TaH3Cp adsorbed on Si-terminated TaSi2(10-12) by rev-vdW-DF2 (remark: the surface itself rearranges) → nearest-neighbour Ta_ads–Si_surf distance 2.51 angstrom, shortest bond from adsorbate Ta to surface Ta 3.01 angstrom, nearest-neighbour H_ads–Ta_surf distance 1.96 angstrom, nearest-neighbour H_ads–Si_surf distance 1.90 angstrom, longest Ta-C bond length in the adsorbate 2.40 angstrom, longest intra-adsorbate C-C bond length 1.43 angstrom